DFT results

Calculations on the polar Pca2₁ phase of HfO₂ with 6.25 cat.% Al and H on 3.12% of anion sites (stress-free, one quasi-random Hf30Al2O62H2 cell, single domain, axis 1 the long one and 3 along the polarization as counted from fluorite) with r²SCAN+rVV10 yield a clamped-ion e33 of 0.57 C m⁻², a relaxed-ion minus clamped-ion piezoelectric constant e33 of -2.26 C m⁻² and a clamped-ion component C33 of the elastic tensor of 446 GPa.